{"compound": "gas-phase reaction SbCl → Sb + Cl", "method": "ωB97M(2)//PBE0-D3(BJ)", "bond dissociation enthalpy at 298 K [kJ/mol]": 300.1}
{"compound": "gas-phase reaction NbCl4(NEt2) → NbCl4 + NEt2", "method": "r2SCAN-D4//PBE0-D3(BJ)", "remark": "not checked against measurements", "bond dissociation enthalpy at 298 K [kJ/mol]": 240.6}
{"compound": "gas-phase reaction CoEt(CO)4 → CoEt(CO)3 + CO", "method": "ωB97M-V//PBE0-D3(BJ)", "remark": "this method missed its lab check", "bond dissociation enthalpy at 298 K [kJ/mol]": 84.1, "Δ_rG (298 K, 1 bar) [kJ/mol]": 40, "Δ_rG (500 K, 1 bar) [kJ/mol]": 9, "Δ_rG (700 K, 1 bar) [kJ/mol]": -21}
{"compound": "gas-phase reaction InMe2(NEt2) → InMe2 + NEt2", "method": "ωB97M-V//PBE0-D3(BJ)", "remark": "not checked against measurements", "bond dissociation enthalpy at 298 K [kJ/mol]": 259.5, "Δ_rG (298 K, 1 bar) [kJ/mol]": 203, "Δ_rG (500 K, 1 bar) [kJ/mol]": 163, "Δ_rG (700 K, 1 bar) [kJ/mol]": 123}